Calculated properties

Within r²SCAN+rVV10 with independent particles and HSE06's gap, 8H-SiC (P63mc) is found to have a ν_d of 31.2, a polarization-dependent absorption edge shift of 0.19 eV, an electronic contribution to the relative permittivity at the independent-particle level of 6.24, a theoretical maximum solar cell efficiency for a film 500 nm thick of 0.0 % and an α(589 nm) of 0.00 per μm. When SiC (zincblende, F-43m) is measured, the electronic permittivity is 6.48.
monoclinic GeNb₂O₆ (C2/c) was studied in r²SCAN with independent particles and G0W0's gap, where its ν_d equals 15.1, its polarization-dependent absorption edge shift equals 0.20 eV, its electronic contribution to the relative permittivity at the independent-particle level equals 5.38, its theoretical maximum solar cell efficiency for a film 500 nm thick equals 2.2 % and its α(589 nm) equals 0.00 per μm.
3R-LaCuO₂ was studied in r²SCAN with independent particles and HSE06's gap, where its ν_d equals 17.3, its polarization-dependent absorption edge shift equals 0.13 eV, its electronic contribution to the relative permittivity at the independent-particle level equals 4.16, its theoretical maximum solar cell efficiency for a film 500 nm thick equals 0.0 % and its α(589 nm) equals 0.00 per μm.
cubic YSc₃O₆ (Ia-3) was studied in an independent-particle absorption spectrum (r²SCAN, shifted to HSE06's gap), where its ν_d equals 41.1, its long-wavelength birefringence in the independent-particle approximation equals 0.000, its polarization-dependent absorption edge shift equals 0.00 eV, its n(0) (IPA) equals 1.96, its electronic contribution to the relative permittivity at the independent-particle level equals 3.83 and its theoretical maximum solar cell efficiency for a film 50 nm thick equals 0.0 %.
Within r²SCAN with independent particles and HSE06's gap, MgGe(BO3)2 (R-3) is found to have a ν_d of 74.5, a polarization-dependent absorption edge shift of 0.78 eV, an electronic contribution to the relative permittivity at the independent-particle level of 3.01, a theoretical maximum solar cell efficiency for a film 500 nm thick of 0.0 % and an α(589 nm) of 0.00 per μm.
Within r²SCAN with independent particles and HSE06's gap, Bi2Ti4O11 (C2/m) is found to have a ν_d of 20.7, a polarization-dependent absorption edge shift of 0.36 eV, an electronic contribution to the relative permittivity at the independent-particle level of 5.51, a theoretical maximum solar cell efficiency for a film 500 nm thick of 0.0 % and an α(589 nm) of 0.00 per μm.
LiAlTe2 (I-42d) was studied in r²SCAN with independent particles and HSE06's gap, where its ν_d equals 11.6, its polarization-dependent absorption edge shift equals 0.15 eV and its electronic contribution to the relative permittivity at the independent-particle level equals 5.71.
orthorhombic BiOF (Pbcm) was studied in r²SCAN with independent particles and HSE06's gap, where its ν_d equals 29.1, its polarization-dependent absorption edge shift equals 0.94 eV, its electronic contribution to the relative permittivity at the independent-particle level equals 4.46, its theoretical maximum solar cell efficiency for a film 500 nm thick equals 0.0 % and its α(589 nm) equals 0.00 per μm.
Na3Ga3Te2O12 (Ia-3d) was studied in r²SCAN with independent particles and HSE06's gap, where its ν_d equals 37.7.
rhombohedral Nd₆NpO₁₂ (R-3) was studied in an independent-particle absorption spectrum (r²SCAN, shifted to HSE06's gap), where its ν_d equals 31.5, its long-wavelength birefringence in the independent-particle approximation equals 0.046, its polarization-dependent absorption edge shift equals 0.06 eV, its n(0) (IPA) equals 2.01, its electronic contribution to the relative permittivity at the independent-particle level equals 4.05 and its theoretical maximum solar cell efficiency for a film 100 nm thick equals 0.0 %.
Within r²SCAN with independent particles and HSE06's gap, scheelite-type CaMoO₄ (I4₁/a) is found to have a ν_d of 31.2, a polarization-dependent absorption edge shift of 0.15 eV, an electronic contribution to the relative permittivity at the independent-particle level of 4.10, a theoretical maximum solar cell efficiency for a film 500 nm thick of 0.0 % and an α(589 nm) of 0.00 per μm.
Within r²SCAN with independent particles and HSE06's gap, γ-Sb₂O₃ is found to have a ν_d of 15.8, a polarization-dependent absorption edge shift of 0.06 eV, an electronic contribution to the relative permittivity at the independent-particle level of 5.17, a theoretical maximum solar cell efficiency for a film 500 nm thick of 0.8 % and an α(589 nm) of 0.00 per μm.
NaInS2 (R-3m) was studied in r²SCAN with independent particles and HSE06's gap, where its ν_d equals 18.0, its polarization-dependent absorption edge shift equals 0.21 eV, its electronic contribution to the relative permittivity at the independent-particle level equals 5.47, its theoretical maximum solar cell efficiency for a film 500 nm thick equals 0.8 % and its α(589 nm) equals 0.00 per μm.
Within r²SCAN with independent particles and HSE06's gap, 4H-ZnS is found to have a ν_d of 20.1, a polarization-dependent absorption edge shift of 0.04 eV, an electronic contribution to the relative permittivity at the independent-particle level of 5.20, a theoretical maximum solar cell efficiency for a film 500 nm thick of 1.5 % and an α(589 nm) of 0.00 per μm. Experimentally, ZnS (ZnS type) has an electronic permittivity of 5.07.
Within an independent-particle absorption spectrum (r²SCAN, shifted to HSE06's gap), Gd6WO12 (R-3) is found to have a ν_d of 31.0, a long-wavelength birefringence in the independent-particle approximation of 0.039, a polarization-dependent absorption edge shift of 0.02 eV, a n(0) (IPA) of 2.07, an electronic contribution to the relative permittivity at the independent-particle level of 4.28 and a theoretical maximum solar cell efficiency for a film 100 nm thick of 0.0 %.
hexagonal InGaO3 (P63/mmc) was studied in r²SCAN+rVV10 with independent particles and HSE06's gap, where its ν_d equals 30.8, its polarization-dependent absorption edge shift equals 0.58 eV, its electronic contribution to the relative permittivity at the independent-particle level equals 3.75, its theoretical maximum solar cell efficiency for a film 500 nm thick equals 0.7 % and its α(589 nm) equals 0.00 per μm.
barite-type BaSeO₄ was studied in r²SCAN with independent particles and HSE06's gap, where its ν_d equals 61.4, its polarization-dependent absorption edge shift equals 0.23 eV, its electronic contribution to the relative permittivity at the independent-particle level equals 3.01, its theoretical maximum solar cell efficiency for a film 500 nm thick equals 0.0 % and its α(589 nm) equals 0.00 per μm.
Within r²SCAN with independent particles and HSE06's gap, Ta9O21(PO4) (I-4) is found to have a ν_d of 28.4, a polarization-dependent absorption edge shift of 0.26 eV, an electronic contribution to the relative permittivity at the independent-particle level of 4.15, a theoretical maximum solar cell efficiency for a film 500 nm thick of 0.0 % and an α(589 nm) of 0.00 per μm.
Within r²SCAN+rVV10 with independent particles and HSE06's gap, calcite-type InBO₃ is found to have a ν_d of 56.8, a polarization-dependent absorption edge shift of 0.70 eV, an electronic contribution to the relative permittivity at the independent-particle level of 3.22, a theoretical maximum solar cell efficiency for a film 500 nm thick of 0.0 % and an α(589 nm) of 0.00 per μm.
Within r²SCAN+U with independent particles and r²SCAN+U's gap, NiTe2O5 (Pnma) is found to have a ν_d of 12.3, a polarization-dependent absorption edge shift of 0.22 eV, an electronic contribution to the relative permittivity at the independent-particle level of 4.89, an α(589 nm) of 0.00 per μm and a theoretical maximum solar cell efficiency for a film 50 nm thick of 1.7 %.
cubic Ca₆SnO₈ (Fm-3m) was studied in r²SCAN with independent particles and HSE06's gap, where its ν_d equals 42.1, its polarization-dependent absorption edge shift equals 0.00 eV, its electronic contribution to the relative permittivity at the independent-particle level equals 3.21, its theoretical maximum solar cell efficiency for a film 500 nm thick equals 0.0 % and its α(589 nm) equals 0.00 per μm.
Within r²SCAN with independent particles and HSE06's gap, zircon-type ScPO4 (I41/amd) is found to have a ν_d of 56.5, a polarization-dependent absorption edge shift of 0.03 eV, an electronic contribution to the relative permittivity at the independent-particle level of 3.26, a theoretical maximum solar cell efficiency for a film 500 nm thick of 0.0 % and an α(589 nm) of 0.00 per μm.
monoclinic BeAl₂SiN₄ (Pc) was studied in r²SCAN+rVV10 with independent particles and HSE06's gap, where its ν_d equals 52.0, its polarization-dependent absorption edge shift equals 0.14 eV, its electronic contribution to the relative permittivity at the independent-particle level equals 4.02, its theoretical maximum solar cell efficiency for a film 500 nm thick equals 0.0 % and its α(589 nm) equals 0.00 per μm.
Within r²SCAN with independent particles and HSE06's gap, Sr₂MgGe₂O₇ melilite is found to have a ν_d of 50.2, a polarization-dependent absorption edge shift of 0.21 eV, an electronic contribution to the relative permittivity at the independent-particle level of 2.83, a theoretical maximum solar cell efficiency for a film 500 nm thick of 0.0 % and an α(589 nm) of 0.00 per μm.